First-principles data

transition-state theory on RPBE//r2SCAN+rVV10 gives the etch step (*Si)GeHF2 + HF(g) → *SiH + GeHF3(g) (HF breaking the last Ge-Si back bond) on Si(111), with one H on each top Si atom (1.15 nm² cell) (remark: r2SCAN+rVV10 missed its lab check on barriers) a log10(r/s⁻¹) for barrier crossing per vacant site from the gas at 1 Torr and 25 °C of -27.5, a log10(r/s⁻¹) for barrier crossing per vacant site from the gas at 1 Torr and 250 °C of -14.6, a log10(r/s⁻¹) for barrier crossing per vacant site from the gas at 1 Torr and 600 °C of -7.7 and a log₁₀[k(25 °C)/s⁻¹] for reaction from the adsorbed complex of -19.9.
transition-state theory on rev-vdW-DF2//r2SCAN+rVV10 gives the etch step (*O)3Si(CH3) + HCl(g) → (*O)3SiCl + CH4(g) (HCl replacing CH3) on a-SiO2 with 4.1 Si-CH3 groups/nm² (four-coordinate Si site, Si-O = 1.61/1.64/1.66 Å and Si-C = 1.84 Å in the initial state, 1.84 Å bond dissociates, 1.45 nm² periodic cell) (remark: r2SCAN+rVV10 missed its lab check on barriers; may include the release of crowding strain; one patch of a glass that a learned potential made; one site of one small amorphous model) a log10(r/s⁻¹) for barrier crossing per vacant site from the gas at 1 Torr and 25 °C of -27.5, a log10(r/s⁻¹) for barrier crossing per vacant site from the gas at 1 Torr and 250 °C of -14.6, a log10(r/s⁻¹) for barrier crossing per vacant site from the gas at 1 Torr and 600 °C of -7.6, a log₁₀[k(25 °C)/s⁻¹] for reaction from the adsorbed complex of -23.9, a log₁₀[k(250 °C)/s⁻¹] for reaction from the adsorbed complex of -8.6 and a log₁₀[k(600 °C)/s⁻¹] for reaction from the adsorbed complex of -0.4.